DFT results

formula & space group & case & method & remark & ²³Na isotropic hyperfine coupling constant [MHz] & ²³Na dipolar hyperfine coupling T (A∥ = a_iso + 2T) [MHz] \\
\hline
gallium nitride (GaN) & - & Na substituting for Ga (Na(Ga)), charge 0, spin 1, about Cs symmetry, nucleus: Na with 4 N at 2.18 to 2.25 Å, part of the defect, 2.25 Å from the atom with the most spin & PBEsol on HSE06 geometries & the isotropic part lacks core polarization & -16.0 & -4.31 \\
alpha-quartz silica & P3221, #154 & Na in an interstitial position (Na(i)), charge 0, spin 1/2, about C1 symmetry, nucleus: Na with 6 O at 2.18 to 2.42 Å, part of the defect, 2.71 Å from the atom with the most spin & DD-PBE0 on HSE06 geometries & this charge is never the stable one; the isotropic part lacks core polarization & 5.57 & 0.46 \\